* CaV₂GeO₆ [Cc, monoclinic]: r2SCAN net magnetic moment μ 0.40 Bohr magnetons per atom
* HfVN₂ [P4/mmm, tetragonal]: WC (remark: doubtful) net magnetic moment μ 0.23 Bohr magnetons per atom
* Nb₃VO₈ [Cmmm, orthorhombic], uniaxial [001] strain of -1.2%: PBEsol net magnetic moment μ 0.25 Bohr magnetons per atom
* Ba2PrSbO6 [Fm-3m]: r2SCAN net magnetic moment μ 0.20 Bohr magnetons per atom
* HfTi₂TaO₈ [Imm2, orthorhombic], constrained to the HfTi₂VO₈ lattice: WC net magnetic moment μ 0.08 Bohr magnetons per atom
* Ba₃RuTi₂O₉ [P4/mmm, tetragonal]: revPBE (remark: doubtful) net magnetic moment μ 0.05 Bohr magnetons per atom
* TiYO₃ [P3m1, trigonal], at p = 20 GPa: LAK net magnetic moment μ 0.20 Bohr magnetons per atom; vs observed: TiYO3 (phase not stated) at ambient pressure: saturation moment per atom = 0.168 μB (4.2 K, b and c are easy axes, magnetization)
* MnZnTe₂ [R3̄m, rhombohedral], uniaxial [0001] strain of +1.6%: PBE net magnetic moment μ 0.94 Bohr magnetons per atom